{"formula": "SnFeCu2S4", "sg": "#42", "xc": "PBEsol", "largest spin moment on one atom [μB]": 2.830}
{"formula": "TiZrBa2O6", "sg": "#225", "case": "neutral missing barium atom (v_Ba), 30-atom supercell", "xc": "r2SCAN", "largest spin moment on one atom [μB]": 0.183}
{"formula": "MnS", "sg": "#119", "xc": "LDA", "largest spin moment on one atom [μB]": 4.052, "observed": "MnS (α, Fm-3m): ordered moment 5 μB (for Mn, 4.2 K)"}
{"formula": "Sr2TiRuO6", "sg": "P4/mmm", "xc": "HSE06", "largest spin moment on one atom [μB]": 1.445}
{"formula": "rhombohedral perovskite CrLaO3", "xc": "revPBE", "largest spin moment on one atom [μB]": 2.185, "observed": "CrLaO3 (Pnma): ordered moment 2.45 μB (for Cr, 4.2 K)"}
{"formula": "2H-WSe2", "sg": "P63/mmc", "case": "Bi substituting for W, 1 in 8", "xc": "HSE06", "largest spin moment on one atom [μB]": 0.262}
{"formula": "ThCr2Si2-type SrCo2P2", "sg": "I4/mmm", "case": "(101) surface, 3.5 Å film", "xc": "PBE", "largest spin moment on one atom [μB]": 0.682}
{"formula": "Mg3NiO4", "sg": "Pm-3m", "xc": "LDA", "remark": "not the ground state; doubtful", "largest spin moment on one atom [μB]": 0.015}
{"formula": "EuSe", "sg": "Fm-3m", "xc": "PBE", "largest spin moment on one atom [μB]": 7.026, "observed": "ordered moment 6.96 μB (NaCl type, for Eu, extrapolated to 0 K)"}
{"formula": "Ge3Si3N8", "sg": "#174", "case": "carbon-for-nitrogen substitution (C_N) (next to 3 Si), site fraction 1/16", "xc": "LDA", "largest spin moment on one atom [μB]": 0.342}
{"formula": "Mn2SmSi2", "sg": "#139", "case": "-3% biaxial strain in the (001) plane, indexed on the ordered cell", "xc": "PBEsol", "largest spin moment on one atom [μB]": 5.340}
{"formula": "CrCl3", "case": "two-dimensional (2D) nanosheet", "xc": "PBE+rVV10L+U", "largest spin moment on one atom [μB]": 2.981}
{"formula": "beta-H2NiO2", "case": "two-dimensional (2D) nanosheet, 3L", "xc": "HSE06", "largest spin moment on one atom [μB]": 1.728}
{"formula": "MnLi2F6", "sg": "#136", "case": "neutral missing fluorine atom (v_F) (site 1 of 2), 36-atom supercell", "xc": "PBEsol", "remark": "doubtful", "largest spin moment on one atom [μB]": 3.557}
{"formula": "NbTiO4", "sg": "#119", "xc": "PBE", "largest spin moment on one atom [μB]": 0.463}
{"formula": "ZnGd", "sg": "#221", "case": "(110) face, film 5.0 angstroms in thickness", "xc": "PBEsol", "largest spin moment on one atom [μB]": 6.933}